KInP₂S₇ (C2), +3% biaxial strain in the (010) plane; HSE06@PBE; calculated smallest direct gap 3.050 eV
BaSr₂Cl₆ (P6̄), -4.5% biaxial strain in the (0001) plane; r2SCAN; mean electron mass 0.57 m_e
HgNiCl₄, free-standing 2D crystal; PBE; net moment 0.33 μB/atom
NaSnO₃ (P4mm); SevenNet-0 (machine-learned potential); lowest optical phonon at the zone centre (negative if imaginary) 31.52 cm⁻¹
calcium metaantimonate (Fm3̄m); SevenNet-0 (machine-learned potential); shear modulus (Hill average) 101.8 GPa; Young's modulus (Hill average) 252.6 GPa; elastic constant C11 364.7 GPa; elastic constant C12 61.52 GPa; elastic constant C44 77.53 GPa; Poisson's ratio (Hill average) 0.241
TiPt2NiSi4 (Pm); BLYP (remark: doubtful: it includes the strain energy of another functional's geometry); energy of formation -0.37 eV/atom
Ta₄MnZn₃Al₄ (Amm2); PBE; net moment 0.21 μB/atom
Pb₂ZrNbO₆ (P4/mmm); PBEsol; density of states within about 0.2 eV of the Fermi level 0.435 states/eV per atom